Calculated properties

Formula & Symmetry & Method & E(VB) − E(VB−1) [eV] \\
\hline
triclinic C$_{13}$H$_{11}$Br$_{2}$NO & #2 & r2SCAN+rVV10 & 0.06 \\
orthorhombic BeNa$_{2}$Cl$_{4}$ & #62 & r2SCAN meta-GGA & 0.00 \\
cubic HfRb$_{2}$TeO$_{6}$ & #225 & r2SCAN meta-GGA & 0.00 \\
cubic Ca$_{4}$Na$_{3}$RbBr$_{12}$ & #204 & r2SCAN+rVV10 & 0.00 \\
RbAuCl2 & R-3m & r2SCAN+rVV10 & 0.00 \\
triclinic C$_{14}$H$_{11}$ClN$_{2}$O & #2 & r2SCAN+rVV10 & 0.02 \\
monoclinic Ga$_{2}$Te$_{2}$BrCl & #8 & r2SCAN+rVV10 & 0.02 \\
CaSiF₆·2H₂O & P2₁/c & r2SCAN meta-GGA & 0.00 \\
TeOF2 & P21 & r2SCAN meta-GGA & 0.17 \\
Bi2 Cl1 Er1 O4 & P4/mmm, No. 123 & r2SCAN meta-GGA & 0.66 \\
monoclinic ScSeO$_{4}$ & #7 & r2SCAN meta-GGA & 0.00 \\
monoclinic YLaRb$_{2}$Te$_{4}$ & #10 & r2SCAN+rVV10 & 0.00 \\
monoclinic InMg$_{2}$AgSe$_{4}$ & #8 & r2SCAN+rVV10 & 0.31 \\
monoclinic Sn$_{2}$Na$_{6}$S$_{7}$ & #15 & r2SCAN meta-GGA & 0.00 \\
Na2Ba4W2O11 & Amm2 & r2SCAN meta-GGA & 0.00 \\
triclinic C$_{22}$H$_{12}$N$_{2}$O$_{2}$S & #2 & r2SCAN+rVV10 & 0.13 \\
orthorhombic Sr$_{3}$SbAs & #59 & r2SCAN+rVV10 & 0.04 \\
trigonal CeAgCsBr$_{6}$ & #163 & r2SCAN+rVV10 & 0.00 \\
monoclinic AlY$_{4}$SiO$_{8}$N & #14 & r2SCAN meta-GGA & 0.00 \\
monoclinic C$_{15}$H$_{16}$N$_{2}$O$_{6}$ & #4 & r2SCAN+rVV10 & 0.00 \\
FrLiWO4 & I-4 & r2SCAN+U & 0.00 \\
tetragonal TiCs$_{2}$I$_{5}$Br & #107 & r2SCAN+rVV10 & 0.00 \\
rhombohedral Ac$_{3}$PrCs$_{4}$O$_{8}$ & #166 & r2SCAN meta-GGA & 0.00 \\
ZnPdP2O7 & Imma & r2SCAN meta-GGA & 1.21 \\
triclinic C$_{18}$H$_{19}$NO & #2 & r2SCAN+rVV10 & 0.01 \\
orthorhombic Rb$_{4}$OBrCl & #63 & r2SCAN+rVV10 & 0.00 \\
orthorhombic AlY$_{3}$S$_{6}$ & #36 & r2SCAN meta-GGA & 0.00 \\
rhombohedral IrLiNa$_{2}$Br$_{6}$ & #146 & r2SCAN+rVV10 & 0.01 \\
FrYbCl3 & Pm-3m & r2SCAN+rVV10 & 0.00 \\
hexagonal YLaH$_{2}$Cl$_{4}$ & #187 & r2SCAN+rVV10 & 0.60 \\
monoclinic GaLi$_{4}$SbO$_{6}$ & #5 & r2SCAN meta-GGA & 0.01 \\
rhombohedral AuKI$_{2}$ & #166 & r2SCAN+rVV10 & 0.00 \\